Relaxed structures from a DFT study of Ti at the coincidence interface of Ir(111) with N-terminated wurtzite AlN(000-1)

They can include metastable forms and reference structures, such as a clean host or a free molecule. Learned potentials proposed many of the starting structures, and made any amorphous part.

A slab (Al36Ir69N36Ti, net moment 5.9 μB), relaxed in r2SCAN with the first 30 atoms held:
142
Lattice="8.1561 4.7089 0 -8.1561 4.7089 0 0 0 34.36" pbc="T T F"
N -0.908 1.564 13.789
N -3.626 3.134 13.798
N 1.811 3.134 13.798
N -3.626 6.273 13.789
N 1.811 6.273 13.789
N -0.908 7.843 13.798
N -6.345 4.703 13.885
N -0.908 4.703 13.885
N 4.53 4.703 13.885
Al -2.703 1.592 14.441
Al 2.735 1.592 14.441
Al 0.014 3.104 14.441
Al -2.753 4.704 14.441
Al 2.684 4.704 14.441
Al 8.121 4.704 14.441
Al 0.016 6.301 14.441
Al -2.704 7.813 14.441
Al 2.733 7.813 14.441
Ir -2.273 2.333 16.893
Ir 3.165 2.333 16.893
Ir 0.44 2.362 16.893
Ir -6.345 4.703 16.882
Ir -3.609 4.707 16.893
Ir -0.908 4.703 16.882
Ir 1.828 4.707 16.893
Ir 4.53 4.703 16.882
Ir 7.265 4.707 16.893
Ir 0.446 7.042 16.893
Ir -2.278 7.071 16.893
Ir 3.159 7.071 16.893
N -2.717 1.568 6.5
N -5.436 6.277 6.5
N 0.001 6.277 6.5
N 0.001 3.136 6.635
N -2.719 4.706 6.635
N 2.718 4.706 6.635
N -2.718 7.845 6.635
N 2.72 7.845 6.635
N -0.001 9.415 6.635
Al -0.979 1.567 6.965
Al -3.588 3.073 6.965
Al 1.849 3.073 6.965
Al -6.307 4.769 6.957
Al -0.87 4.769 6.957
Al 4.568 4.769 6.957
Al -3.698 6.276 6.966
Al 1.74 6.276 6.966
Al -0.869 7.782 6.965
N -0.892 1.565 8.91
N -3.634 3.148 8.908
N 1.804 3.148 8.908
N -6.352 4.691 8.896
N -0.915 4.691 8.896
N 4.522 4.691 8.896
N -3.61 6.274 8.91
N 1.827 6.274 8.91
N -0.915 7.857 8.908
Al -5.441 6.27 9.41
Al -0.004 6.27 9.41
Al 5.434 6.27 9.41
Al -0.003 3.139 9.451
Al 5.435 3.139 9.451
Al -2.715 4.704 9.451
Al 2.722 4.704 9.451
Al 2.716 7.848 9.451
Al 0.003 9.413 9.451
N -5.444 6.266 11.341
N -0.006 6.266 11.34
N 5.431 6.266 11.34
N -5.442 3.142 11.362
N -0.005 3.142 11.362
N 5.432 3.142 11.362
N -2.711 4.703 11.362
N 2.727 4.703 11.362
N 0.008 9.412 11.362
Al -0.91 1.565 11.893
Al -3.625 3.132 11.898
Al 1.812 3.132 11.898
Al -6.343 4.706 11.927
Al -0.906 4.706 11.927
Al 4.531 4.706 11.927
Al -3.628 6.274 11.893
Al 1.809 6.274 11.893
Al -0.906 7.841 11.898
Ir -0.91 1.563 19.111
Ir 1.82 1.559 19.095
Ir -4.997 3.912 19.089
Ir -2.269 3.93 19.09
Ir 0.441 3.911 19.095
Ir 3.167 3.929 19.096
Ir 5.878 3.912 19.089
Ir -3.627 6.272 19.111
Ir -0.899 6.266 19.09
Ir 1.809 6.273 19.111
Ir 4.539 6.266 19.09
Ir 0.449 8.639 19.09
Ir 0.457 0.786 21.32
Ir -3.627 3.134 21.291
Ir -0.914 3.137 21.32
Ir 1.811 3.134 21.297
Ir 4.521 3.137 21.32
Ir -4.984 5.482 21.319
Ir -2.265 5.495 21.305
Ir 0.454 5.481 21.319
Ir 3.175 5.492 21.32
Ir 5.894 5.483 21.304
Ir -0.908 7.842 21.291
Ir 1.804 7.842 21.304
Ir -2.264 2.356 23.539
Ir -6.345 4.69 23.498
Ir -3.633 4.703 23.539
Ir -0.919 4.711 23.498
Ir 4.541 4.71 23.498
Ir 7.254 4.704 23.538
Ir -2.266 7.064 23.538
Ir 0.449 7.056 23.539
Ir 3.176 7.054 23.538
Ir 0.455 2.35 23.555
Ir 3.171 2.352 23.556
Ir 1.811 4.703 23.555
Ir -2.287 3.915 25.75
Ir 0.438 8.612 25.749
Ir -0.928 1.554 25.77
Ir 1.814 1.576 25.762
Ir -4.969 3.903 25.752
Ir 0.464 3.914 25.763
Ir 3.163 3.915 25.761
Ir 5.912 3.916 25.75
Ir -3.6 6.261 25.771
Ir -0.912 6.295 25.752
Ir 1.814 6.302 25.77
Ir 4.539 6.295 25.75
Ir 0.441 0.777 27.893
Ir -0.909 3.127 27.895
Ti 1.815 3.136 27.931
Ir 4.54 3.125 27.892
Ir -4.969 5.494 27.896
Ir -2.224 5.462 27.856
Ir 0.462 5.507 27.895
Ir 3.166 5.494 27.892
Ir 5.854 5.471 27.856
Ir 1.803 7.892 27.856

A slab (Al36Ir69N36Ti, net moment 1.9 μB), relaxed in r2SCAN with the first 30 atoms held:
142
Lattice="8.1561 4.7089 0 -8.1561 4.7089 0 0 0 34.36" pbc="T T F"
N -0.908 1.564 13.789
N -3.626 3.134 13.798
N 1.811 3.134 13.798
N -3.626 6.273 13.789
N 1.811 6.273 13.789
N -0.908 7.843 13.798
N -6.345 4.703 13.885
N -0.908 4.703 13.885
N 4.53 4.703 13.885
Al -2.703 1.592 14.441
Al 2.735 1.592 14.441
Al 0.014 3.104 14.441
Al -2.753 4.704 14.441
Al 2.684 4.704 14.441
Al 8.121 4.704 14.441
Al 0.016 6.301 14.441
Al -2.704 7.813 14.441
Al 2.733 7.813 14.441
Ir -2.273 2.333 16.893
Ir 3.165 2.333 16.893
Ir 0.44 2.362 16.893
Ir -6.345 4.703 16.882
Ir -3.609 4.707 16.893
Ir -0.908 4.703 16.882
Ir 1.828 4.707 16.893
Ir 4.53 4.703 16.882
Ir 7.265 4.707 16.893
Ir 0.446 7.042 16.893
Ir -2.278 7.071 16.893
Ir 3.159 7.071 16.893
Ti 1.807 3.14 5.276
N 2.612 1.747 6.325
N 0.21 3.134 6.324
N 2.611 4.521 6.324
N 0.003 0.003 6.512
N 5.427 3.132 6.513
N -2.723 4.702 6.545
N 0.005 6.264 6.505
N 5.436 6.276 6.535
N 2.72 7.841 6.545
Al -0.913 1.53 6.895
Al -3.623 3.129 6.911
Al -6.374 4.688 6.893
Al -0.906 4.739 6.892
Al 4.563 4.691 6.89
Al -3.6 6.29 6.898
Al 1.779 6.288 6.897
Al -0.905 7.839 6.87
Al 1.814 3.129 7.485
N -0.883 1.598 8.863
N -3.627 3.135 8.893
N -6.327 4.74 8.851
N -0.885 4.669 8.851
N 4.488 4.699 8.851
N 1.83 6.236 8.863
N -3.668 6.276 8.863
N -0.908 7.843 8.88
N 1.811 3.134 9.214
Al 5.43 3.138 9.377
Al -8.152 4.707 9.377
Al -2.717 4.702 9.371
Al -0.002 6.266 9.376
Al 5.433 6.271 9.367
Al 2.717 7.846 9.371
Al -0.08 3.139 9.552
Al 2.761 4.769 9.552
Al -5.404 6.202 9.553
N 5.427 3.141 11.327
N -8.146 4.707 11.327
N -2.708 4.709 11.323
N -0.004 6.261 11.327
N 5.435 6.26 11.321
N 2.707 7.85 11.323
N -0.029 3.142 11.419
N 2.739 4.723 11.419
N -5.432 6.245 11.419
Al -0.919 1.548 11.899
Al -3.626 3.134 11.867
Al 1.811 3.134 11.904
Al -6.354 4.684 11.934
Al -0.92 4.72 11.934
Al 4.55 4.706 11.933
Al -3.606 6.271 11.9
Al 1.803 6.291 11.899
Al -0.908 7.843 11.867
Ir -0.91 1.563 19.11
Ir 1.82 1.558 19.092
Ir -4.997 3.912 19.091
Ir -2.269 3.93 19.093
Ir 0.44 3.912 19.091
Ir 3.168 3.93 19.093
Ir 5.877 3.912 19.091
Ir -3.628 6.272 19.11
Ir -0.898 6.267 19.093
Ir 1.809 6.272 19.11
Ir 4.539 6.267 19.093
Ir 0.449 8.639 19.093
Ir 0.455 0.785 21.32
Ir -3.627 3.134 21.294
Ir -0.915 3.139 21.311
Ir 1.81 3.134 21.294
Ir 4.522 3.139 21.312
Ir -4.988 5.48 21.31
Ir -2.264 5.494 21.32
Ir 0.45 5.479 21.31
Ir 3.174 5.494 21.32
Ir 5.887 5.48 21.31
Ir -0.909 7.843 21.294
Ir 1.804 7.848 21.311
Ir -2.268 2.353 23.531
Ir 0.454 2.353 23.542
Ir 3.169 2.353 23.531
Ir -6.343 4.703 23.516
Ir -3.63 4.701 23.541
Ir -0.906 4.703 23.516
Ir 1.807 4.701 23.541
Ir 4.532 4.703 23.516
Ir 7.245 4.701 23.541
Ir -2.264 7.062 23.541
Ir 0.45 7.061 23.531
Ir 3.174 7.062 23.541
Ir -0.896 1.563 25.747
Ir -2.291 3.9 25.748
Ir 3.147 3.9 25.748
Ir -3.615 6.271 25.747
Ir 1.824 6.271 25.747
Ir 0.429 8.608 25.747
Ir 1.819 1.592 25.753
Ir -4.964 3.908 25.774
Ir 0.474 3.908 25.774
Ir 5.911 3.909 25.773
Ir -0.899 6.301 25.752
Ir 4.538 6.301 25.753
Ir 0.521 0.72 27.828
Ir -2.193 5.437 27.828
Ir 3.245 5.431 27.829
Ir -1.001 3.132 27.856
Ir 4.438 3.127 27.857
Ir -5.006 5.583 27.863
Ir 0.435 5.583 27.863
Ir 5.875 5.582 27.864
Ir 1.717 7.838 27.856
